Computed values

Y₂Ni₂Sn (No. 71), (010)-oriented surface, 8.3 Å thick film
functional: r2SCAN meta-GGA
surface energy: 1.3 J/m2